First-principles data

half-Heusler ScNiSb (F$\bar{4}$3m, cubic), carriers: holes | PBEsol, with HSE06's band energies | μ$_{h}$ (best axis, full matrix elements) 570 cm²/(V s) | hole mobility weighted by the density-of-states effective mass to the power 3/2 300 cm²/(V s) | momentum relaxation time τ$_{m}$ for holes 130 fs | p-type Seebeck coefficient magnitude predicted by that model for 10¹⁸ carriers/cm³ 410 uV/K | acoustic-phonon contribution to the hole resistivity, to the nearest 5% 15 % | HSE06 valence-band density-of-states mass 0.66 m_0
zinc-blende BeSe, carriers: holes | PBEsol, with HSE06's band energies | μ$_{h}$ (best axis, full matrix elements) 260 cm²/(V s) | hole mobility weighted by the density-of-states effective mass to the power 3/2 220 cm²/(V s) | momentum relaxation time τ$_{m}$ for holes 84 fs | p-type Seebeck coefficient magnitude predicted by that model for 10¹⁸ carriers/cm³ 430 uV/K | acoustic-phonon contribution to the hole resistivity, to the nearest 5% 25 % | HSE06 valence-band density-of-states mass 0.90 m_0
monoclinic AgGaSi$_{2}$As$_{2}$P$_{2}$ (C2, monoclinic), carriers: holes | PBEsol, with HSE06's band energies | μ$_{h}$ (best axis, full matrix elements) 340 cm²/(V s) | hole mobility weighted by the density-of-states effective mass to the power 3/2 110 cm²/(V s) | momentum relaxation time τ$_{m}$ for holes 51 fs | p-type Seebeck coefficient magnitude predicted by that model for 10¹⁸ carriers/cm³ 400 uV/K | acoustic-phonon contribution to the hole resistivity, to the nearest 5% 10 % | HSE06 valence-band density-of-states mass 0.71 m_0
TiAuAl (F-43m), carriers: holes | PBEsol, with HSE06's band energies | μ$_{h}$ (best axis, full matrix elements) 15 cm²/(V s) | hole mobility weighted by the density-of-states effective mass to the power 3/2 290 cm²/(V s) | momentum relaxation time τ$_{m}$ for holes 25 fs | p-type Seebeck coefficient magnitude predicted by that model for 10¹⁸ carriers/cm³ 690 uV/K | acoustic-phonon contribution to the hole resistivity, to the nearest 5% 30 % | HSE06 valence-band density-of-states mass 7.31 m_0
tetragonal CuBTe$_{2}$ (I$\bar{4}$2d, tetragonal), carriers: holes | PBEsol, with HSE06's band energies | μ$_{h}$ (best axis, full matrix elements) 3800 cm²/(V s) | hole mobility perpendicular to the c axis in a tetragonal, trigonal or hexagonal crystal 2400 cm²/(V s) | μ$_{h}$ along c (tetragonal, trigonal or hexagonal) 3800 cm²/(V s) | hole mobility weighted by the density-of-states effective mass to the power 3/2 670 cm²/(V s) | momentum relaxation time τ$_{m}$ for holes 540 fs | p-type Seebeck coefficient magnitude predicted by that model for 10¹⁸ carriers/cm³ 300 uV/K
MoSe2 (P63/mmc), carriers: holes | PBEsol, with HSE06's band energies | μ$_{h}$ (best axis, full matrix elements) 380 cm²/(V s) | basal-plane hole mobility 380 cm²/(V s) | μ$_{h}$ along c (tetragonal, trigonal or hexagonal) 150 cm²/(V s) | hole mobility weighted by the density-of-states effective mass to the power 3/2 220 cm²/(V s) | momentum relaxation time τ$_{m}$ for holes 140 fs | p-type Seebeck coefficient magnitude predicted by that model for 10¹⁸ carriers/cm³ 420 uV/K
trigonal WMoSe$_{3}$S (P3m1, trigonal), carriers: holes | PBEsol, with HSE06's band energies | μ$_{h}$ (best axis, full matrix elements) 1200 cm²/(V s) | basal-plane hole mobility 1200 cm²/(V s) | μ$_{h}$ along c (tetragonal, trigonal or hexagonal) 61 cm²/(V s) | hole mobility weighted by the density-of-states effective mass to the power 3/2 570 cm²/(V s) | momentum relaxation time τ$_{m}$ for holes 260 fs | p-type Seebeck coefficient magnitude predicted by that model for 10¹⁸ carriers/cm³ 420 uV/K
3C-SiC, carriers: holes | PBEsol, with HSE06's band energies | μ$_{h}$ (best axis, full matrix elements) 180 cm²/(V s) | hole mobility weighted by the density-of-states effective mass to the power 3/2 860 cm²/(V s) | momentum relaxation time τ$_{m}$ for holes 71 fs | p-type Seebeck coefficient magnitude predicted by that model for 10¹⁸ carriers/cm³ 590 uV/K | acoustic-phonon contribution to the hole resistivity, to the nearest 5% 70 % | HSE06 valence-band density-of-states mass 2.82 m_0
chalcopyrite CuBS$_{2}$, carriers: holes | PBEsol, with HSE06's band energies | μ$_{h}$ (best axis, full matrix elements) 400 cm²/(V s) | hole mobility perpendicular to the c axis in a tetragonal, trigonal or hexagonal crystal 300 cm²/(V s) | μ$_{h}$ along c (tetragonal, trigonal or hexagonal) 400 cm²/(V s) | hole mobility weighted by the density-of-states effective mass to the power 3/2 230 cm²/(V s) | momentum relaxation time τ$_{m}$ for holes 160 fs | p-type Seebeck coefficient magnitude predicted by that model for 10¹⁸ carriers/cm³ 420 uV/K
chalcopyrite ZnSiN$_{2}$, carriers: holes | PBEsol, with HSE06's band energies | μ$_{h}$ (best axis, full matrix elements) 49 cm²/(V s) | hole mobility perpendicular to the c axis in a tetragonal, trigonal or hexagonal crystal 49 cm²/(V s) | μ$_{h}$ along c (tetragonal, trigonal or hexagonal) 45 cm²/(V s) | hole mobility weighted by the density-of-states effective mass to the power 3/2 230 cm²/(V s) | momentum relaxation time τ$_{m}$ for holes 35 fs | p-type Seebeck coefficient magnitude predicted by that model for 10¹⁸ carriers/cm³ 580 uV/K
Cu2AuTaTe4 (P-42m), carriers: holes | PBEsol, with HSE06's band energies | μ$_{h}$ (best axis, full matrix elements) 840 cm²/(V s) | hole mobility perpendicular to the c axis in a tetragonal, trigonal or hexagonal crystal 690 cm²/(V s) | μ$_{h}$ along c (tetragonal, trigonal or hexagonal) 840 cm²/(V s) | hole mobility weighted by the density-of-states effective mass to the power 3/2 160 cm²/(V s) | momentum relaxation time τ$_{m}$ for holes 160 fs | p-type Seebeck coefficient magnitude predicted by that model for 10¹⁸ carriers/cm³ 350 uV/K
cubic LiTaRhIn (F$\bar{4}$3m, cubic), carriers: holes | PBEsol, with HSE06's band energies | μ$_{h}$ (best axis, full matrix elements) 260 cm²/(V s) | hole mobility weighted by the density-of-states effective mass to the power 3/2 240 cm²/(V s) | momentum relaxation time τ$_{m}$ for holes 69 fs | p-type Seebeck coefficient magnitude predicted by that model for 10¹⁸ carriers/cm³ 450 uV/K | acoustic-phonon contribution to the hole resistivity, to the nearest 5% 15 % | HSE06 valence-band density-of-states mass 0.94 m_0
rhombohedral Cs$_{2}$NaPt$_{3}$RhTe$_{6}$ (R$\bar{3}$m, rhombohedral), carriers: holes | PBEsol, with HSE06's band energies (remark: not converged) | μ$_{h}$ (best axis, full matrix elements) 110 cm²/(V s) | hole mobility perpendicular to the c axis in a tetragonal, trigonal or hexagonal crystal 110 cm²/(V s) | μ$_{h}$ along c (tetragonal, trigonal or hexagonal) 45 cm²/(V s) | hole mobility weighted by the density-of-states effective mass to the power 3/2 200 cm²/(V s) | momentum relaxation time τ$_{m}$ for holes 30 fs
cubic ZrOS (P2$_{1}$3, cubic), carriers: holes | PBEsol, with HSE06's band energies | μ$_{h}$ (best axis, full matrix elements) 45 cm²/(V s) | hole mobility weighted by the density-of-states effective mass to the power 3/2 83 cm²/(V s) | momentum relaxation time τ$_{m}$ for holes 29 fs | p-type Seebeck coefficient magnitude predicted by that model for 10¹⁸ carriers/cm³ 500 uV/K | acoustic-phonon contribution to the hole resistivity, to the nearest 5% 10 % | HSE06 valence-band density-of-states mass 1.50 m_0
CdBe5Se6 (P31m), carriers: holes | PBEsol, with HSE06's band energies | μ$_{h}$ (best axis, full matrix elements) 190 cm²/(V s) | hole mobility perpendicular to the c axis in a tetragonal, trigonal or hexagonal crystal 190 cm²/(V s) | μ$_{h}$ along c (tetragonal, trigonal or hexagonal) 79 cm²/(V s) | hole mobility weighted by the density-of-states effective mass to the power 3/2 62 cm²/(V s) | momentum relaxation time τ$_{m}$ for holes 49 fs | p-type Seebeck coefficient magnitude predicted by that model for 10¹⁸ carriers/cm³ 380 uV/K
rhombohedral BN, carriers: holes | PBEsol, with HSE06's band energies (remark: not converged) | μ$_{h}$ (best axis, full matrix elements) 210 cm²/(V s) | hole mobility perpendicular to the c axis in a tetragonal, trigonal or hexagonal crystal 210 cm²/(V s) | hole mobility weighted by the density-of-states effective mass to the power 3/2 2100 cm²/(V s) | momentum relaxation time τ$_{m}$ for holes 74 fs
tetragonal AgMg$_{2}$AlTe$_{4}$ (I$\bar{4}$2m, tetragonal), carriers: holes | PBEsol, with HSE06's band energies | μ$_{h}$ (best axis, full matrix elements) 85 cm²/(V s) | hole mobility perpendicular to the c axis in a tetragonal, trigonal or hexagonal crystal 55 cm²/(V s) | μ$_{h}$ along c (tetragonal, trigonal or hexagonal) 85 cm²/(V s) | hole mobility weighted by the density-of-states effective mass to the power 3/2 46 cm²/(V s) | momentum relaxation time τ$_{m}$ for holes 30 fs | p-type Seebeck coefficient magnitude predicted by that model for 10¹⁸ carriers/cm³ 430 uV/K
tetragonal SiAs$_{4}$S$_{4}$ (I$\bar{4}$, tetragonal), carriers: holes | PBEsol, with HSE06's band energies | μ$_{h}$ (best axis, full matrix elements) 50 cm²/(V s) | hole mobility perpendicular to the c axis in a tetragonal, trigonal or hexagonal crystal 48 cm²/(V s) | μ$_{h}$ along c (tetragonal, trigonal or hexagonal) 50 cm²/(V s) | hole mobility weighted by the density-of-states effective mass to the power 3/2 39 cm²/(V s) | momentum relaxation time τ$_{m}$ for holes 22 fs | p-type Seebeck coefficient magnitude predicted by that model for 10¹⁸ carriers/cm³ 460 uV/K
Ga3AlTeSe3 (P3m1), carriers: holes | PBEsol, with HSE06's band energies | μ$_{h}$ (best axis, full matrix elements) 220 cm²/(V s) | basal-plane hole mobility 220 cm²/(V s) | μ$_{h}$ along c (tetragonal, trigonal or hexagonal) 0.0 cm²/(V s) | hole mobility weighted by the density-of-states effective mass to the power 3/2 68 cm²/(V s) | momentum relaxation time τ$_{m}$ for holes 25 fs | p-type Seebeck coefficient magnitude predicted by that model for 10¹⁸ carriers/cm³ 350 uV/K
tetragonal AgAl$_{2}$SbTe$_{2}$ (I$\bar{4}$m2, tetragonal), carriers: holes | PBEsol, with HSE06's band energies | μ$_{h}$ (best axis, full matrix elements) 490 cm²/(V s) | hole mobility perpendicular to the c axis in a tetragonal, trigonal or hexagonal crystal 490 cm²/(V s) | μ$_{h}$ along c (tetragonal, trigonal or hexagonal) 310 cm²/(V s) | hole mobility weighted by the density-of-states effective mass to the power 3/2 87 cm²/(V s) | momentum relaxation time τ$_{m}$ for holes 110 fs | p-type Seebeck coefficient magnitude predicted by that model for 10¹⁸ carriers/cm³ 330 uV/K
cubic TiOS (P2$_{1}$3, cubic), carriers: holes | PBEsol, with HSE06's band energies | μ$_{h}$ (best axis, full matrix elements) 70 cm²/(V s) | hole mobility weighted by the density-of-states effective mass to the power 3/2 120 cm²/(V s) | momentum relaxation time τ$_{m}$ for holes 43 fs | p-type Seebeck coefficient magnitude predicted by that model for 10¹⁸ carriers/cm³ 490 uV/K | acoustic-phonon contribution to the hole resistivity, to the nearest 5% 10 % | HSE06 valence-band density-of-states mass 1.46 m_0
InAl3Sb4 (P3m1), carriers: holes | PBEsol, with HSE06's band energies | μ$_{h}$ (best axis, full matrix elements) 880 cm²/(V s) | hole mobility perpendicular to the c axis in a tetragonal, trigonal or hexagonal crystal 880 cm²/(V s) | μ$_{h}$ along c (tetragonal, trigonal or hexagonal) 63 cm²/(V s) | hole mobility weighted by the density-of-states effective mass to the power 3/2 130 cm²/(V s) | momentum relaxation time τ$_{m}$ for holes 97 fs | p-type Seebeck coefficient magnitude predicted by that model for 10¹⁸ carriers/cm³ 310 uV/K
hexagonal ordered W$_{0.5}$Mo$_{0.5}$Se$_{2}$ (P$\bar{6}$m2, hexagonal), carriers: holes | PBEsol, with HSE06's band energies | μ$_{h}$ (best axis, full matrix elements) 1600 cm²/(V s) | basal-plane hole mobility 1600 cm²/(V s) | μ$_{h}$ along c (tetragonal, trigonal or hexagonal) 170 cm²/(V s) | hole mobility weighted by the density-of-states effective mass to the power 3/2 690 cm²/(V s) | momentum relaxation time τ$_{m}$ for holes 330 fs | p-type Seebeck coefficient magnitude predicted by that model for 10¹⁸ carriers/cm³ 390 uV/K